bare Cu(100), C atom (bonded to 3 C and Ru) of intact adsorbed Ru(EtCp)2, coverage 0.99 per nm²
functional: r2SCAN ΔSCF on r2SCAN+rVV10 geometries
remark: not checked against measurements; partly dissociated, with a bond stretched by over 18%
core-level C 1s binding-energy shift (relative to C bonded to 3 C and Ru in gaseous Ru(EtCp)2, after adding the adsorbate-free surface's work function): -0.45 eV
initial-state part of the C 1s shift (relative to C bonded to 3 C and Ru in gaseous Ru(EtCp)2, after adding the adsorbate-free surface's work function): 1.75 eV
final-state (screening) part of the C 1s shift (relative to C bonded to 3 C and Ru in gaseous Ru(EtCp)2, after adding the adsorbate-free surface's work function): -2.20 eV

AlN, (V<sub>N</sub>–H<sub>i</sub>) defect complex, charge -2, Cs symmetry, local vibrational mode: the highest of 3
functional: PBEsol at r2SCAN's lattice
harmonic wavenumber: 2021 cm-1

bilayer of GaSe-type Ga2SSe (S-Ga-Ga-Se from the bottom) on PtSe2 in AbC AbbA stacking, sites lettered from the bottom, anions in capitals, strained to a common lattice
functional: LDA
remark: not checked against measurements
interlayer spacing between the facing atomic planes: 2.758 Å
electrostatic potential step (vacuum above minus below): 395.9 mV
interlayer shear mode of rigid layers: 21.0 cm-1
interlayer breathing mode of rigid layers: 23.7 cm-1

β-Si3N4(0001) with 6.0 NH2 and 6.0 NH per nm², band of the antisymmetric N-H stretch of NH2 bonded to Hf (the higher in wavenumber of 2 such; one mode per cell) at the reacting site before the step N-HfCl(NH2)2* + NH3 → N-Hf(NH2)3* + HCl (earlier: HfCl4 binds at N-H and loses Cl as HCl, then NH3 replaces the grafted group's Cl with NH2, releasing HCl (twice)), 1.5 nm² cell
functional: rev-vdW-DF2
remark: not checked against measurements
infrared intensity (per cell, field normal to the surface): 0.7 km/mol

amorphous In-Zn oxide (In:Zn = 1:3), Zn atom (bonded to 4 O; 3.07 Å from the defect) at an O vacancy with one H 3.4 Å away (charge -1; as H on metal; the missing O was bonded to 3 In and 1 Zn; the metals nearest to the vacant site are In at 1.7 Å, Zn at 2.0 Å, Zn at 2.2 Å, Zn at 2.7 Å and Zn at 3.0 Å)
functional: LAK on r2SCAN geometries
remark: such values missed their lab check; a learned potential made the glass; it may ionize in a larger cell; metals trap two of the electrons, and in HSE06 such forms are almost never as stable as charge +1
quadrupole coupling C_Q of ⁶⁷Zn: 12.4 MHz

amorphous SiOCN (hydrogen content 11 at.%, cell composition Si<sub>40</sub>O<sub>40</sub>N<sub>18</sub>C<sub>10</sub>H<sub>14</sub>), reaction Si-O + H2S → Si-SH + H-O of one molecule with one Si-O bond, at one 1.62 Å bond picked as typical, with the attacked Si bonded to 3 O and 1 N, and the leaving O to 2 Si at an angle of 120° to the bond, at the transition state
functional: r2SCAN+rVV10
remark: the glass is a bond-switching model; the attacked bond doesn't fully break
imaginary wavenumber with the rest of the glass held still: 66 cm-1
distance from the attacked Si to the leaving O: 1.76 Å
distance from the attacked Si to the molecule's S: 2.62 Å
distance from the molecule's S to the transferred H: 2.16 Å
distance from the leaving O to the transferred H: 1.02 Å

P21/c HfO<sub>2</sub> with 6.25% of the cations replaced by Nd, charge-balanced by O vacancies at 1.56% site concentration, clamped to the polar phase's (001) plane at 0% biaxial strain, in its own lowest orientation, one quasi-random Hf30Nd2O63 cell
functional: r2SCAN
remark: not checked against measurements
mean static permittivity (at fixed strain): 18.1
static permittivity normal to the film (at fixed strain, with its long axis along the film's normal and its twofold axis in the film's plane): 15.5
mean optical permittivity: 4.55
lowest principal static permittivity (at fixed strain): 15.2
middle principal static permittivity (at fixed strain): 19.5
highest principal static permittivity (at fixed strain): 19.8

Al<sub>2</sub>Cu (I4/mcm), randomly distributed Si_Al substitutional defects, 2.9 per 100 lattice sites, or 4% of the Al sites, atoms at rest, averaged over directions
functional: r2SCAN + Kubo-Greenwood on PBEsol geometries
remark: may be somewhat high, as the method gives the perfect crystal a resistivity too
residual resistivity: 4.9 μΩ cm
residual resistivity per defect concentration: 1.7 μΩ cm per % of sites

hexagonal BN, (B<sub>N</sub>–Si<sub>B</sub>) defect complex, at the measured lattice, charge 0, spin 1/2, about Cs symmetry, nucleus: N with 3 B at 1.45 to 1.46 Å, 3.18 Å from the atom with the most spin
functional: DD-PBE0 on HSE06 geometries
isotropic ¹⁴N hyperfine coupling a: 2.96 MHz
axial ¹⁴N hyperfine coupling b (A∥ = a + 2b): 0.95 MHz
quadrupole coupling eQVzz/h of ¹⁴N: -0.18 MHz
net spin on the atom (in its Voronoi cell): 0.017 electrons

SiC (F-43m), interstitial H at the C core of the 90° Shockley partial, Burgers vector 1/6⟨112⟩, line along ⟨110⟩, glide plane (111), core structure: glide set, with the double-period reconstruction, one defect per 12.3 Å of line
functional: r2SCAN
distance from H to its nearest atom (in the bulk, charge +1): 1.11 Å
Löwdin charge of H (in the bulk, charge +1): 0.27 e

(-111) surface of monoclinic HfO<sub>2</sub>, hydroxylated with 2.3 terminal and 2.3 bridging OH per nm², reaction O-H* + O-SiH(NMe2)2* → (O)2SiH(NMe2)* + HNMe2 (later ligand exchange; following O-H* + SiH(NMe2)3 → O-SiH(NMe2)2* + HNMe2; the grafted Si is bonded to one O of the surface), 1.31 nm² cell
functional: r2SCAN+rVV10
remark: not checked against measurements; other bonds change too
reaction energy (to the separated products): 0.65 eV

BaF<sub>2</sub> (Fm-3m), fluorite-type structure, in shear on (001) along [100], other stresses relaxed
functional: PBEsol
remark: the same calculation in r2SCAN missed its lab check; in r2SCAN an instability sets in before the peak
ideal shear strength (first peak of the true stress): 7.79 GPa